First-principles data

## LaYIr2 in Pmmn
DFT (PBE) results
magnetic moment per atom: 0.00 μB per atom

## RbPb2F5 in I4/mcm
r2SCAN+rVV10 results
magnetic moment per atom: 0.00 μB per atom

## KAg3SnS4 in I222
r2SCAN meta-GGA results
magnetic moment per atom: 0.00 μB per atom

## AcS in Cmcm
r2SCAN meta-GGA results
magnetic moment per atom: 0.00 μB per atom

## CaAlTeI3 in P21/m
r2SCAN+rVV10 results
magnetic moment per atom: 0.00 μB per atom

## ReAl6 in Cmcm
r2SCAN meta-GGA results
magnetic moment per atom: 0.00 μB per atom

## NdNiCuSi2 in I-4m2
r2SCAN meta-GGA results
remark: 4f moments left out
magnetic moment per atom: 0.00 μB per atom

## Na2Ce2RhAs3 in P63/mmc
r2SCAN+rVV10 results
magnetic moment per atom: 0.00 μB per atom

## MoSb2 in C2/m
r2SCAN meta-GGA results
magnetic moment per atom: 0.00 μB per atom

## TlInF6 in R-3
optB86b-vdW results
magnetic moment per atom: 0.00 μB per atom

## L10 PtHg
DFT (PBE) results
magnetic moment per atom: 0.00 μB per atom

## CsPtSb in P63/mmc
DFT (PBE) results
magnetic moment per atom: 0.00 μB per atom

## tetragonal ZrOS in P4/nmm
r2SCAN meta-GGA results
magnetic moment per atom: 0.00 μB per atom

## CaNi4Al2 in P42/mnm
DFT (PBE) results
magnetic moment per atom: 0.00 μB per atom

## Hg4SiSe6 in Cc
r2SCAN+rVV10 results
magnetic moment per atom: 0.00 μB per atom

## ThSe2 in Fm-3m
r2SCAN+rVV10 results
magnetic moment per atom: 0.00 μB per atom

## Zr3Co2RuSb3 in I-4m2
r2SCAN meta-GGA results
magnetic moment per atom: 0.00 μB per atom

## TlYS2 in R-3m
r2SCAN+rVV10 results
magnetic moment per atom: 0.00 μB per atom

## VMo3As in P4/nmm
r2SCAN meta-GGA results
magnetic moment per atom: 0.00 μB per atom

## ThPtAlGe2 in I4mm
r2SCAN+rVV10 results
magnetic moment per atom: 0.00 μB per atom

## LiMgCl3 in C2/m
r2SCAN+rVV10 results
magnetic moment per atom: 0.00 μB per atom

## indium(I) tetrafluoroborate in Pnma
r2SCAN+rVV10 results
magnetic moment per atom: 0.00 μB per atom

## delafossite YCuO2 in R-3m
r2SCAN meta-GGA results
magnetic moment per atom: 0.00 μB per atom

## Ba3PbNd8Pd4O20 in Pnc2
HSE06 hybrid DFT results
remark: 4f moments left out
magnetic moment per atom: 0.00 μB per atom

## K4NaAlO4 in Pban
r2SCAN meta-GGA results
magnetic moment per atom: 0.00 μB per atom

## CuCrS2 in R3m
r2SCAN meta-GGA results
magnetic moment per atom: 0.00 μB per atom

## germanium(II) telluride in Pmn21
r2SCAN+D4 results
magnetic moment per atom: 0.00 μB per atom

## Ba2BiInO6 in R-3
HSE06 hybrid DFT results
magnetic moment per atom: 0.00 μB per atom

## BaBrCl in P4/nmm
r2SCAN meta-GGA results
magnetic moment per atom: 0.00 μB per atom

## Li2CaO2 in P-3m1
BEEF-vdW results
magnetic moment per atom: 0.00 μB per atom

## Li2CdCl4 in Imma
r2SCAN meta-GGA results
magnetic moment per atom: 0.00 μB per atom

## SrHf2Pd2 in I4/mmm
r2SCAN meta-GGA results
magnetic moment per atom: 0.00 μB per atom